With r²SCAN, we obtain for MgTiIrRh [F4̄3m] an enthalpy of formation of -0.9 eV per atom.

With BLYP, we obtain for Ni₇Al [I4/mmm] (remark: doubtful: it includes the strain energy of another functional's geometry) an enthalpy of formation of -0.2 eV per atom.

With vdW-DF, we obtain for Ta₂NbOs₃Rh₆ [C2/m] (remark: doubtful: it includes the strain energy of another functional's geometry) an enthalpy of formation of -0.4 eV per atom.

With AM05, we obtain for Hf₂Sn [Cmmm] (remark: doubtful: it includes the strain energy of another functional's geometry) an enthalpy of formation of -0.4 eV per atom.

With GGA-PBEsol, we obtain for CaCu₂Ge₂ [I4/mmm] an enthalpy of formation of -0.4 eV per atom.

With GGA-PBEsol, we obtain for Heusler ScPd2Sn [Fm-3m] an enthalpy of formation of -0.9 eV per atom.

With HSE, we obtain for Rb2WO2F4 [C2/m] an enthalpy of formation of -2.6 eV per atom.

With WC, we obtain for CsLuSTe [R3m] an enthalpy of formation of -1.6 eV per atom.

Calculations on CsLiCdO2 [C2/m] with MACE-MPA-0 (machine-learned potential) yield an enthalpy of formation of -1.4 eV per atom.

Calculations on Ti2CoGe [F-43m] with LDA yield an enthalpy of formation of -0.3 eV per atom.

With PBEsol+D3(BJ), we obtain for InAl₃P₃As [R3m] (remark: doubtful: it includes the strain energy of another functional's geometry) an enthalpy of formation of -0.4 eV per atom.

Calculations on ScZrGa [I4mm] with PET-OMat-S (machine-learned potential) yield an enthalpy of formation of -0.4 eV per atom.

With GGA-PBEsol, we obtain for NaIn₂Br₃ [Immm] an enthalpy of formation of -1.0 eV per atom.

With GGA-PBEsol, we obtain for wolframite-type magnesium molybdate an enthalpy of formation of -2.3 eV per atom. Experimentally, MgMoO4 (C2/m) has a formation enthalpy of -329.9 kcal/mol (298 K).

Calculations on Cu₂AgZn [P4/mmm] with GGA-PBEsol yield an enthalpy of formation of 0.0 eV per atom.

Calculations on HfScNi₄Si₄ [Cmmm] with LDA yield an enthalpy of formation of -0.9 eV per atom.